[r²SCAN] ScNbZn6 (P4/mmm, tetragonal): Nb–Zn nearest-neighbor distance = 2.76 Å, d_NN(Zn–Zn) = 2.76 Å, Sc–Zn nearest-neighbor distance = 2.80 Å
[r²SCAN] Ca3Y2Pt4 (P2_1/c, monoclinic): d_NN(Pt–Pt) = 2.74 Å, Ca–Pt nearest-neighbor distance = 2.86 Å, Y–Pt nearest-neighbor distance = 2.91 Å
[r²SCAN] SrRuRhGe2 (I-4m2, tetragonal): Rh–Ge nearest-neighbor distance = 2.44 Å, Ru–Ge nearest-neighbor distance = 2.44 Å, Sr–Ge nearest-neighbor distance = 3.34 Å
[r²SCAN] TiWCo6 (Cmmm, orthorhombic): Ti–Co nearest-neighbor distance = 2.48 Å, d_NN(Co–Co) = 2.50 Å, W–Co nearest-neighbor distance = 2.51 Å
[r²SCAN] Ba3Lu2IrO9 (P-3m1): Ir–O nearest-neighbor distance = 1.94 Å, Lu–O nearest-neighbor distance = 2.11 Å, Ba–O nearest-neighbor distance = 2.90 Å
[r²SCAN] RhPtAl2 (P4/mmm, tetragonal): Rh–Al nearest-neighbor distance = 2.60 Å, Pt–Al nearest-neighbor distance = 2.64 Å
[r²SCAN] Ba3AlO4F (Pnma, orthorhombic): Al–O nearest-neighbor distance = 1.75 Å, Ba–O nearest-neighbor distance = 2.65 Å, Ba–F nearest-neighbor distance = 2.79 Å
[r2SCAN+rVV10] Rb3PaU2As6 (C2/m, monoclinic): U–As nearest-neighbor distance = 2.83 Å, Pa–As nearest-neighbor distance = 2.85 Å, Rb–As nearest-neighbor distance = 3.51 Å
[r2SCAN+rVV10] C11H6ClMnO4S (P-1, triclinic): H–C nearest-neighbor distance = 1.08 Å, C–O nearest-neighbor distance = 1.14 Å, d_NN(C–C) = 1.39 Å, C–Cl nearest-neighbor distance = 1.74 Å, Mn–C nearest-neighbor distance = 1.79 Å, C–S nearest-neighbor distance = 1.84 Å
[r²SCAN] Ca2PdGe2 (C2/m): Pd–Ge nearest-neighbor distance = 2.54 Å, d_NN(Ge–Ge) = 2.55 Å, Ca–Ge nearest-neighbor distance = 3.07 Å
[r2SCAN+U] NaCa2PuBr8 (P2/m, monoclinic): Ca–Br nearest-neighbor distance = 2.84 Å, Pu–Br nearest-neighbor distance = 2.88 Å, Na–Br nearest-neighbor distance = 2.92 Å
[r²SCAN] BaCo8P4 (I4/m, tetragonal): Co–P nearest-neighbor distance = 2.14 Å, Ba–P nearest-neighbor distance = 3.29 Å